Calculated properties

Crystal	System	Theory	Remark	Result
initially bare Si0.5Ge0.5(100), with buckled dimers (p(2×2)), after adsorbing 4.9 Br per nm²	A = 1.23 nm² per surface cell	r²SCAN+rVV10	one random arrangement of the alloy	N_broken (back bonds, per cell) 0.0
the gas-phase ion-pair formation e⁻ + RhBr → Rh⁺ + Br⁻ + e⁻	-	B2GP-PLYP-D3(BJ)//ωB97X-D3(BJ)	not checked against measurements; an atom's spin-orbit lowering may be too small	thermodynamic threshold (T = 0 K) 7.23 eV
a-InGaZnO4 model prepared by cooling at 3 K/ps	Zn atom (bonded to 4 O; to 5 O without the defect; 2.79 Å from the defect) at an O vacancy (charge 0; the missing O was bonded to 1 In, 1 Ga and 1 Zn; nearest metals In at 1.7 Å, Zn at 2.0 Å, Ga at 2.1 Å, Zn at 2.8 Å and Ga at 3.1 Å)	r2SCAN	not checked against measurements; a learned potential made the glass; it may ionize in a larger cell; with the core hole its sign may differ	initial-state ΔBE(Zn 1s) vs. the Zn mean in the defect-free film 0.34 eV; initial-state ΔBE(Zn 1s) vs. the same atom without the defect 0.16 eV
dissociation of cyclic CH(SiCl3)CHCHCHCH* into (Cp)* + SiCl3* on Si-terminated NiSi2(111)	-	harmonic transition-state theory on rev-vdW-DF2	this method missed its lab check on barriers	log10(kf/s⁻¹) at 200 °C -1.5; log10(kf/s⁻¹) at 300 °C 1.2; log10(kf/s⁻¹) at 400 °C 3.0; log10 of the reverse reaction rate per site in s⁻¹ at unit coverages and 300 °C -1.5; common logarithm of the reaction probability per molecule striking the surface from the gas at 300 °C -5.4
monoclinic (P21/c) HfO2 with La on 12.5% of the cation sites and compensating vacancies on 3.12% of the O sites	clamped to the polar phase's (001) plane at -2% biaxial strain, in its own lowest orientation, one quasi-random Hf28La4O62 cell	PBEsol	not checked against measurements	shortest edge length of the pseudo-cubic unit cell 4.989 Å; intermediate pseudocubic lattice parameter 5.156 Å; longest edge of the pseudocubic cell 5.429 Å
a shorted capacitor of wurtzite Al0.67Sc0.33N (0001) between Pt(111) electrodes	8 cation planes thick, ordered alloy with zigzag chains of the rarer cation, fcc Pt strained to fit the film, abrupt single-domain model, with 2/3 N added for each outermost cation at its top interface, polarized toward the top interface	PBEsol with a finer k-mesh on r²SCAN+rVV10 geometries	the same calculation in HSE06 missed its lab check	n-type Schottky barrier with polarisation pointing away from the interface 1.49 eV; electron SBH at the interface on the head side of the polarization vector 1.87 eV; hole SBH at the interface on the tail side of the polarization vector 1.32 eV; depth of the valence-band maximum below the electrode Fermi level (P toward the interface) 0.94 eV
bare (110) face of RuAl	intact adsorbed hexafluoroacetylacetone (enol), coverage 1.00 × 10¹⁴ cm⁻²	r²SCAN on r²SCAN+rVV10 geometries	-	work function with the adsorbate present 4.86 eV
aqueous cleavage of the Si-O bond of SiF3-OAs(OH)2 (a cluster model of arsenic-doped oxide) by F⁻	3 added explicit waters, c(etchant) = 1 mol/L, along the associative path	LC-ωPBE-D3(BJ)/SMD//B3LYP-D4	this method missed its lab check	Gibbs free energy change for forming the third intermediate (adduct) from the isolated reactants at 25 °C -6.1 kJ/mol; G(TS4) − G(separated reactants) for Si-O cleavage at 25 °C -0.9 kJ/mol; ΔG of the product complex vs. separated reactants (25 °C) -22.1 kJ/mol